{"formula": "CuHg2InSe4", "sg": "Cm, monoclinic", "case": "neutral indium vacancy defect, supercell size: 32 atoms, reference: pure elements", "xc": "r²SCAN+rVV10", "ΔEf [eV]": 2.83}
{"formula": "In5NP4", "sg": "Cm, monoclinic", "case": "neutral interstitial indium, supercell size: 30 atoms, reference: pure elements", "xc": "HSE06", "remark": "doubtful: it includes the strain energy of another functional's geometry", "ΔEf [eV]": 0.71}
{"formula": "ordered CaPt2Sn0.5Si1.5", "sg": "P-4m2, tetragonal", "case": "neutral silicon vacancy defect (4-fold site), supercell size: 30 atoms, reference: pure elements", "xc": "PET-OMat-S (machine-learned potential)", "ΔEf [eV]": 0.10}
{"formula": "ordered Ga0.6Al0.4P0.4As0.6", "sg": "Cm, monoclinic", "case": "neutral arsenic vacancy defect (next to 3 Al and 1 Ga), supercell size: 30 atoms, reference: pure elements", "xc": "LDA", "remark": "doubtful: it includes the strain energy of another functional's geometry", "ΔEf [eV]": 3.89}